Within r2SCAN meta-GGA, tetragonal Fe1 In2 Ni9 (No. 123) is found to have a shortest Fe–Ni bond length of 2.46 Å, a d_NN(Ni–Ni) of 2.46 Å and a shortest Ni–In bond length of 2.58 Å.

Within r2SCAN meta-GGA, orthorhombic Ag2 As1 Sb1 Se4 (No. 74) is found to have a shortest As–Se bond length of 2.77 Å, a shortest Ag–Se bond length of 2.79 Å and a shortest Sb–Se bond length of 2.86 Å.

Within r2SCAN meta-GGA, tetragonal Au6 Sr1 Zn1 (No. 123) is found to have a shortest Au–Zn bond length of 2.62 Å, a d_NN(Au–Au) of 2.68 Å and a shortest Sr–Au bond length of 3.19 Å.

Within r2SCAN meta-GGA, tetragonal Ir4 Zn1 (No. 87) is found to have a shortest Ir–Zn bond length of 2.67 Å.

Within r2SCAN+rVV10, monoclinic Co1 Pd3 Te8 (No. 12) is found to have a shortest Co–Te bond length of 2.56 Å and a shortest Pd–Te bond length of 2.68 Å.

trigonal Ba3 O1 S2 (No. 164) was studied in r2SCAN+rVV10, where its shortest Ba–O bond length equals 2.87 Å and its shortest Ba–S bond length equals 3.14 Å.

CePdIn2 (Cmcm) was studied in r2SCAN meta-GGA, where its shortest Pd–In bond length equals 2.80 Å and its shortest Ce–Pd bond length equals 3.03 Å.

Within r2SCAN meta-GGA, orthorhombic Ba4 In1 Pd3 (No. 25) is found to have a shortest Pd–In bond length of 2.78 Å, a d_NN(Pd–Pd) of 2.90 Å and a shortest Ba–Pd bond length of 3.22 Å.

Within r2SCAN meta-GGA, triclinic vanadium sesquisulfide (No. 2) is found to have a shortest V–S bond length of 2.33 Å.

Within r2SCAN meta-GGA, Fr2PdF4 (P4/mmm) is found to have a shortest Pd–F bond length of 1.97 Å and a shortest Fr–F bond length of 3.16 Å.

Within r2SCAN+U+rVV10, rhombohedral Mn3 O8 Pt1 (No. 166) is found to have a shortest Mn–O bond length of 1.91 Å and a shortest Pt–O bond length of 2.00 Å.

Within r2SCAN+rVV10, CaAu2GeSe4 (I222) is found to have a shortest Ge–Se bond length of 2.39 Å, a shortest Au–Se bond length of 2.44 Å and a shortest Ca–Se bond length of 2.92 Å.

Within r2SCAN meta-GGA, V2Co3Ga (Cmmm) is found to have a shortest V–Co bond length of 2.42 Å and a shortest Co–Ga bond length of 2.52 Å.

tetragonal Ge4 Ir4 La1 Sr1 (No. 123) was studied in r2SCAN meta-GGA, where its shortest Ir–Ge bond length equals 2.46 Å, its shortest La–Ge bond length equals 3.27 Å and its shortest Sr–Ge bond length equals 3.28 Å.

Within r2SCAN meta-GGA, orthorhombic Ir1 Si1 V2 (No. 71) is found to have a shortest Ir–Si bond length of 2.51 Å and a d_NN(V–V) of 2.51 Å.

Within r2SCAN meta-GGA, monoclinic As1 F4 K1 O1 (No. 14) is found to have a shortest As–F bond length of 1.75 Å, a shortest As–O bond length of 1.79 Å and a shortest K–F bond length of 2.71 Å.